Simulation summary

[TASK] defect complex of N_O and H near the interface of amorphous Al2O3 on amorphous InGaZn4O7, a-InGaZn4O7 side of interface 1, d = 6.4 Å (remark: one site in one model; a metastable level in HSE06; the glass itself may hold the carrier; includes a wider rearrangement of the stack; the same calculation in HSE06 missed its lab check): ε(+2/+1) − E_VBM, a-InGaZn4O7 = 0.60 eV
[TASK] oxygen vacancy with 2 incorporated hydrogen atoms near the interface of amorphous HfO2 on amorphous InGaZn4O7, a-HfO2 side of interface 1, d = 1.0 Å (remark: one site in one model; a metastable level in HSE06; the same calculation in HSE06 missed its lab check): ε(+1/0) − E_VBM, a-InGaZn4O7 = 0.14 eV